First-principles data

When an O vacancy decorated with 2 H atoms in the interfacial region of SiO2 on the polar faces of Al0.25Ga0.75N (amorphous SiO2 on Al0.25Ga0.75N(0001) (metal polarity), interface 1, 1.0 Å into the SiO2) is calculated with HISS (remark: one site in one model; shallow levels aren't counted; the passivant doesn't stay bonded at the defect; includes a wider rearrangement of the stack), the stable charge state at the VBM of Al0.25Ga0.75N is 4 e and the favored charge state under n-type-limit conditions, EF = EC of Al0.25Ga0.75N is 0.00 e.